First-principles data

TaCl5 on W(110) bearing a (2×1) half layer of O at threefold sites (undissociated, 0.88 molecules/nm²) was studied in r2SCAN+rVV10 (remark: at best metastable, as a reacted form is lower in r2SCAN+rVV10), where its shortest Cl_ads–W_surf bond distance equals 2.60 angstrom, its shortest Ta_ads–O_surf bond distance equals 2.00 angstrom and its largest-magnitude change in Ta-Cl bond length on adsorption (signed) equals 0.376 angstrom.

Within rev-vdW-DF2, Cl/WSi2(112) (tetragonal, Si termination, W precoverage 18.5 nm⁻²) (A = 1.24 nm²) (remark: the layer is metastable) is found to have a smallest bond length between Cl of the adsorbate and W of the surface of 2.47 angstrom.